r2SCAN ΔSCF on r2SCAN+rVV10 geometries gives an O atom (bonded to C and Al) of intact adsorbed AlMe2(OiPr) on α-cristobalite SiO2(101) surface with 2.4 OSi(CH3)3 and 2.4 OH groups per nm² (coverage 0.61 per nm²) (remark: its lab check passed, but had no case like this; one of several forms of this termination) a binding energy E_b of the oxygen 1s level with respect to the vacuum level of the surface without adsorbates (calibrated to one measured line) of 535.09 eV, a XPS chemical shift of O 1s from the substrate component of -2.17 eV, an initial-state component of the O 1s binding energy shift with respect to the substrate line of -1.91 eV and a final-state contribution to the O 1s core-level shift relative to the substrate peak of -0.26 eV.